Cu(111) with an adatom, reaction Cu* + HCl(g) + PF3(g) → CuCl(PF3)(g) + 0.5 H2(g) at the added Cu atom (originally bonded to 3 Cu), 1.37 nm² cell by r2SCAN+rVV10 (remark: not checked against measurements) => net reaction energy per atom removed -0.57 eV
a-HfO2 slab with 6.7 surface OH per nm², reaction benzotriazole → C6H4N3* + H* (by N-H scission), 1.19 nm² periodic slab, gas held at 10 Pa by transition-state theory on HSE06-D3(BJ)//r2SCAN+rVV10 (remark: r2SCAN+rVV10 missed its lab check on sticking probabilities; one patch of a glass that a learned potential made; the product can fall back, so it assumes a further step that takes 1 s) => log10 of net reaction events per site per second at 150 °C, disregarding competing reactions -1.1, log10 of net reaction events per site per second at 250 °C, disregarding competing reactions -1.0, log10 of net reaction events per site per second at 350 °C, disregarding competing reactions -2.2, log10 of net reaction events per site per second at 450 °C, disregarding competing reactions -3.9
tetragonal (P42/nmc) HfO2 with Sc on 3.12% of the cation sites and H on 1.56% of the anion sites, stress-free, one quasi-random Hf31ScO63H cell by r²SCAN (remark: the same calculation in r2SCAN+rVV10 missed its lab check; functionals disagree widely) => mean static relative permittivity at constant strain 118.5, minimum principal value of the static relative permittivity tensor at fixed strain 17.2, middle principal static relative permittivity at fixed strain 160.8, largest principal static relative permittivity ε^S 177.7
polar orthorhombic (Pca21) HfO2 with Ti on 6.25% of the cation sites, (001) thin film under -3% biaxial strain, one quasirandom Hf30Ti2O64 supercell by r2SCAN+rVV10 (remark: not checked against measurements) => mean static relative permittivity at constant strain 20.4, static dielectric constant normal to the film at fixed strain 21.6, average high-frequency dielectric constant ε_∞ 4.90, ε_aa(0) at fixed strain, a being the long axis 18.2, ε_22^S (static) 21.3, static dielectric constant along the polar c axis at fixed strain 21.6
a regular Si-Si bond with added O near the interface of SiO2 on Si(001) (model 3), 1.6 Å into the Si from interface 1 by HISS (remark: one site in one model; shallow levels aren't counted) => stable charge state throughout the Si band gap 0.00 e
α-AlF3(01-12) with an added AlF3 monomer, reaction AlI2* + F* + SiI4(g) → AlI3* + SiFI3(g) at the added Al atom (originally bonded to 5 F), 1.92 nm² supercell by ωB97M-V//r2SCAN+rVV10 (remark: not checked against measurements; a state may be metastable) => ligand uptake energy (negative = exothermic) -0.01 eV
gas-phase reaction Ti(tBu)(OMe)3 → TiH(OMe)3 + Me2C=CH2 by ωB97M-V//PBE0-D3(BJ) (remark: not checked against measurements) => heat of reaction at 298 K (ΔH, negative if exothermic) 101.9 kJ/mol, G(products) − G(reactants) at 298 K and 1 bar 51 kJ/mol, G(products) − G(reactants) at 500 K and 1 bar 14 kJ/mol, G(products) − G(reactants) at 700 K and 1 bar -22 kJ/mol
Gd-doped polar orthorhombic ZrO2 (Pca2₁) with Gd on 6.25% of cation sites and charge-compensating vacancies on 1.56% of O sites, (001) film, +2% biaxial strain, Zr30Gd2O63 SQS cell, single domain, axis 1 = long axis, axis 3 ∥ P (fluorite reference) by r2SCAN+rVV10 (remark: not checked against measurements) => substrate-clamped piezoelectric constant d33,f in the out-of-plane direction -5.55 pm/V
gas-phase reaction Ti(N(CH3)2)3Cp → Ti(N(CH3)2)3 + Cp by r2SCAN-D4//PBE0-D3(BJ) (remark: not checked against measurements) => ΔH_rxn at 298 K 332.7 kJ/mol
a-Si3N4 with 4.3 NH2/nm² and 4.3 NH/nm², reaction Ru(tmm)(CO)3 → Ru(tmm)(CO)2* + CO (Ru(tmm)(CO)3 = tricarbonyl(trimethylenemethane)ruthenium) at a full inhibitor layer of benzenethiol (bound by PhSH + NH2* → C6H5S* + NH3; 3.4 per nm²), surface cell area 1.16 nm² by HSE06-D3(BJ)//r2SCAN+rVV10 (remark: not checked against measurements; a higher saddle may lie on the way; from a constrained structure, not a true saddle; its edge-sharing tetrahedra may be unusually reactive; one patch of a glass that a learned potential made; the slab has a lower form) => E_TS − E(separated reactants) 2.60 eV, activation barrier from the adsorbed state 3.12 eV, ΔE‡ shift of the TS level by the inhibitor (inhibited − uninhibited, best site on each) 1.76 eV
amorphous indium gallium zinc oxide with an atomic ratio of In:Ga:Zn = 2:1:1, O atom (bonded to 2 In, 1 Ga and 1 Zn; 3.19 Å from the defect) at an O vacancy (charge +2; the missing O was bonded to 2 In and 2 Zn; nearest metals Zn at 2.2 Å, Zn at 2.4 Å, In at 2.5 Å, In at 2.7 Å and Ga at 2.9 Å) by LAK on r2SCAN geometries (remark: such values missed their lab check; a learned potential made the glass; includes a lasting rearrangement of the glass) => C_Q (e²qQ/h) of ¹⁷O 3.68 MHz
the transition state of the gas-phase silylation Ga(C2H5)3 + Si2H6 → Ga(C2H5)2(SiH3) + SiH3CH2CH3, singlet path by ωB97X-D3(BJ) => bond-forming Si···C distance 2.31 angstrom, MBO of the forming Si–C bond 0.43
epitaxial Nb monolayer with the in-plane lattice constant of its W(110) substrate by RPBE (remark: the added element's arrangement is assumed) => work function 4.36 eV
titanium (Ti) (P6_3/mmc, no. 194), B atoms dispersed at random in the lattice interstices, concentration of 3.1 per 100 host sites by LDA on PBEsol geometries => Fermi-level DOS per atom 0.95 states/(eV atom)
amorphous indium gallium zinc oxide with an atomic ratio of In:Ga:Zn = 4:2:3, In atom (bonded to 4 O at 1.98 to 2.12 Å), defect-free, melt-quenched sample 2 by r²SCAN (remark: such values missed their lab check, which had only other elements; a learned potential made the glass) => ¹¹⁵In nuclear quadrupole coupling constant (C_Q) -356 MHz, quadrupolar asymmetry parameter η_Q 0.42
silicon (Si), O-Au pair (O_i–Au_Si), charge 0, spin 1/2, about Cs symmetry, nucleus: Au with 4 Si at 2.37 to 2.43 Å, part of the defect, 2.42 Å from the atom with the most spin by HSE06 => integrated spin magnetization in the atom's Voronoi volume 0.169 electrons, site-projected net spin of s character (PAW sphere) -0.005 electrons, p-orbital spin population in the atom's PAW sphere 0.086 electrons, d-orbital spin population in the atom's PAW sphere 0.030 electrons